Calculated properties

Task: estimate the HSE06 with spin–orbit coupling result for CuZn2InSe4 [I-42m].
Answer: intrinsic thermopower at 900 K -542 μV K⁻¹

Task: estimate the HSE06 with spin–orbit coupling result for ZrSn2Se4 [No. 55].
Answer: intrinsic thermopower at 600 K -1 μV K⁻¹

Q: What does r²SCAN with spin–orbit coupling give for PtSi3As2 [No. 1] (remark: The undoped crystal's own electrons and holes change the coefficient by 10 μV/K or more up to 10¹⁸ per cm³ at 600 K and up to 10¹⁹ at 900 K, and the second set's often at heavier doping and lower temperature too. Those values, of which some even have their sign reversed, hang on the gap, and on giving electrons and holes the same relaxation time. r2SCAN usually makes a gap too narrow. HSE06 gives these bands a gap of 0.76 eV)?
A: The thermoelectric power of the undoped crystal along its lowest-resistivity direction at 300 K is -347 μV K⁻¹ and the Seebeck coefficient S of the undoped material at 300 K along the principal axis of lowest conductivity is 68 μV K⁻¹.

Task: estimate the r²SCAN with spin–orbit coupling result for C12H2AgBr2N4 [No. 2] (remark: The undoped crystal's own electrons and holes change the coefficient by 10 μV/K or more up to 10¹⁸ per cm³ at 300 K, up to 10²⁰ at 600 K and up to 10²⁰ at 900 K, and the second set's often at heavier doping and lower temperature too. Those values hang on the gap, and on giving electrons and holes the same relaxation time. r2SCAN usually makes a gap too narrow. HSE06 gives these bands a gap of 0.55 eV).
Answer: thermoelectric power of the undoped crystal along its lowest-resistivity direction at 300 K 6 μV K⁻¹

Task: estimate the HSE06 with spin–orbit coupling result for Sb2SeS2 [C2/m].
Answer: intrinsic thermopower at 600 K -278 μV K⁻¹

Q: What does HSE06 with spin–orbit coupling give for Y6Ge3S14 [No. 143]?
A: The intrinsic thermopower at 900 K is -857 μV K⁻¹.

Task: estimate the HSE06 with spin–orbit coupling result for IrSi3P3 [P21].
Answer: thermoelectric power of the undoped crystal along its lowest-resistivity direction at 900 K -378 μV K⁻¹, undoped Seebeck coefficient along the second-best conducting direction at 900 K -281 μV K⁻¹ and Seebeck coefficient S of the undoped material at 900 K along the principal axis of lowest conductivity -285 μV K⁻¹

Q: What does HSE06 with spin–orbit coupling give for AsSeS [No. 4]?
A: The intrinsic thermopower at 900 K is 6 μV K⁻¹.

Task: estimate the HSE06 with spin–orbit coupling result for CdIn4P4Se [R3m].
Answer: intrinsic thermopower at 600 K -812 μV K⁻¹

Q: What does HSE06 with spin–orbit coupling give for Ba2Bi2S5 [No. 12]?
A: The intrinsic thermopower at 600 K is 134 μV K⁻¹.

Task: estimate the r²SCAN with spin–orbit coupling result for Ba3Si2As4 [C2/c] (remark: The undoped crystal's own electrons and holes change the coefficient by 10 μV/K or more up to 10¹⁹ per cm³ at 900 K, and the second set's often at heavier doping and lower temperature too. Those values hang on the gap, and on giving electrons and holes the same relaxation time. r2SCAN usually makes a gap too narrow. HSE06 gives these bands a gap of 1.32 eV).
Answer: Seebeck coefficient S of the undoped material at 600 K along the principal axis of lowest conductivity 47 μV K⁻¹ and Seebeck coefficient S of the undoped material at 900 K along the principal axis of lowest conductivity -95 μV K⁻¹

Q: What does r²SCAN with spin–orbit coupling give for YNbPd2Sn2 [No. 31] (remark: The undoped crystal's own electrons and holes change the coefficient by 10 μV/K or more up to 10¹⁹ per cm³ at 600 K and up to 10²⁰ at 900 K, and the second set's often at heavier doping and lower temperature too. Those values, of which some even have their sign reversed, hang on the gap, and on giving electrons and holes the same relaxation time. HSE06 gives these bands a gap of 0.54 eV)?
A: The Seebeck coefficient along a at zero doping and T = 300 K is -145 μV K⁻¹, the Seebeck coefficient along a at zero doping and T = 600 K is -45 μV K⁻¹, the Seebeck coefficient along a at zero doping and T = 900 K is -23 μV K⁻¹, the thermopower S (undoped, b direction, 300 K) is 247 μV K⁻¹ and the thermopower S (undoped, b direction, 900 K) is 34 μV K⁻¹.

Q: What does r²SCAN with spin–orbit coupling give for HfGeTe [No. 129] (remark: The undoped crystal's own electrons and holes change the coefficient by 10 μV/K or more up to 10²¹ per cm³ at 300 K, up to 10²¹ at 600 K and up to 10²¹ at 900 K, and the second set's often at heavier doping and lower temperature too. Those values, of which some even have their sign reversed, hang on the overlap, and on giving electrons and holes the same relaxation time. r2SCAN can close a real gap. HSE06 gives these bands no gap)?
A: The intrinsic thermopower at 300 K is 1 μV K⁻¹, the intrinsic thermopower at 600 K is 1 μV K⁻¹ and the intrinsic thermopower at 900 K is 4 μV K⁻¹.

Q: What does r²SCAN with spin–orbit coupling give for SnGe4Te4Se [No. 160] (remark: The undoped crystal's own electrons and holes change the coefficient by 10 μV/K or more up to 10¹⁸ per cm³ at 600 K and up to 10¹⁹ at 900 K, and the second set's often at heavier doping and lower temperature too. Those values hang on the gap, and on giving electrons and holes the same relaxation time. r2SCAN usually makes a gap too narrow. HSE06 gives these bands a gap of 0.61 eV)?
A: The Sc (undoped, 300 K) is -402 μV K⁻¹, the Sc (undoped, 600 K) is -190 μV K⁻¹ and the Sc (undoped, 900 K) is -105 μV K⁻¹.

Q: What does HSE06 with spin–orbit coupling give for marcasite-type iron diselenide?
A: The intrinsic thermopower at 900 K is 182 μV K⁻¹.

Task: estimate the HSE06 with spin–orbit coupling result for Ba2AgSbO6 [No. 87].
Answer: Seebeck coefficient along a at zero doping and T = 900 K -602 μV K⁻¹ and Sc (undoped, 900 K) 283 μV K⁻¹

Q: What does r²SCAN with spin–orbit coupling give for Ag2SiSe3 [P21/c] (remark: The undoped crystal's own electrons and holes change the coefficient by 10 μV/K or more up to 10¹⁸ per cm³ at 900 K, and the second set's often at heavier doping and lower temperature too. Those values hang on the gap, and on giving electrons and holes the same relaxation time. r2SCAN usually makes a gap too narrow. HSE06 gives these bands a gap of 1.68 eV)?
A: The intrinsic thermopower at 600 K is -782 μV K⁻¹.

Task: estimate the HSE06 with spin–orbit coupling result for Nb2FePtSn2 [I-42d].
Answer: Seebeck coefficient along a at zero doping and T = 600 K -371 μV K⁻¹, Seebeck coefficient along a at zero doping and T = 900 K -184 μV K⁻¹, Sc (undoped, 600 K) -950 μV K⁻¹ and Sc (undoped, 900 K) -633 μV K⁻¹

Q: What does r²SCAN with spin–orbit coupling give for Bi3SbTe6 [R-3m] (remark: The undoped crystal's own electrons and holes change the coefficient by 10 μV/K or more up to 10¹⁹ per cm³ at 300 K, up to 10²⁰ at 600 K and up to 10²⁰ at 900 K, and the second set's often at heavier doping and lower temperature too. Those values hang on the gap, and on giving electrons and holes the same relaxation time. r2SCAN usually makes a gap too narrow. HSE06 gives these bands a gap of 0.12 eV)?
A: The intrinsic thermopower at 900 K is 12 μV K⁻¹.

Task: estimate the HSE06 with spin–orbit coupling result for YIrGe2 [No. 71].
Answer: Seebeck coefficient along a at zero doping and T = 600 K -2 μV K⁻¹ and Seebeck coefficient along a at zero doping and T = 900 K -1 μV K⁻¹

Task: estimate the r²SCAN with spin–orbit coupling result for LaTeCl [No. 129] (remark: The undoped crystal's own electrons and holes change the coefficient by 10 μV/K or more up to 10¹⁹ per cm³ at 900 K, and the second set's often at heavier doping and lower temperature too. Those values hang on the gap, and on giving electrons and holes the same relaxation time. r2SCAN usually makes a gap too narrow. HSE06 gives these bands a gap of 0.89 eV).
Answer: intrinsic thermopower at 300 K -306 μV K⁻¹

Task: estimate the HSE06 with spin–orbit coupling result for Sr2Bi3 [No. 52].
Answer: intrinsic thermopower at 300 K -7 μV K⁻¹

Task: estimate the r²SCAN with spin–orbit coupling result for TaNiTe5 [Cmcm] (remark: The undoped crystal's own electrons and holes change the coefficient by 10 μV/K or more up to 10²¹ per cm³ at 300 K, up to 10²¹ at 600 K and up to 10²¹ at 900 K, and the second set's often at heavier doping and lower temperature too. Those values, of which some even have their sign reversed, hang on the overlap, and on giving electrons and holes the same relaxation time. r2SCAN can close a real gap. HSE06 gives these bands no gap).
Answer: intrinsic thermopower at 300 K -2 μV K⁻¹, intrinsic thermopower at 600 K -4 μV K⁻¹ and intrinsic thermopower at 900 K -5 μV K⁻¹

Q: What does r²SCAN with spin–orbit coupling give for Tl3SbS4 [No. 2]?
A: The Seebeck coefficient S of the undoped material at 900 K along the principal axis of lowest conductivity is -126 μV K⁻¹.